Calculated properties

crystal  symmetry  case  functional  remark  result
GaAl$_{5}$Se$_{6}$  #8  -  HSE06+D3(BJ)  doubtful  mean electron effective mass 0.39 m_e
AgGaBr2I2  P1  neutral Ag vacancy, 30-atom cell  DFT-r2SCAN  -  net spin moment of the cell 0.966 μB; largest spin moment on one atom 0.097 μB
Ni$_{2}$Ru$_{2}$Mo  #107  -  DFT-HSE06  -  density of states within about 0.2 eV of the Fermi level 0.815 states/eV per atom
BiAgSr  #166  -  DFT-r2SCAN  -  density of states within about 0.2 eV of the Fermi level 0.157 states/eV per atom
RhSrGe$_{3}$ (100) surface  #107  6.6 Å thin film  r2SCAN+SOC  -  density of states within about 0.2 eV of the Fermi level 0.478 states/eV per atom
GaNb$_{4}$C$_{2}$  #166  neutral antisite Ga on the C sublattice (Ga$_\text{C}$), 28 atoms/cell  HSEsol  -  density of states within about 0.4 eV of the Fermi level 0.366 states/eV per atom
MoTiCN  #164  neutral vacant Ti site (Va$_\text{Ti}$) (next to 6 C), supercell size: 32 atoms, reference: pure elements  DFT-HSE06  doubtful: it includes the strain energy of another functional's geometry  formation energy 4.62 eV
RuVBaO$_{6}$ (11$\bar{2}$0) surface  #149  10.2 Å thin film  DFT-HSE06  not the ground state  calculated band gap 2.10 eV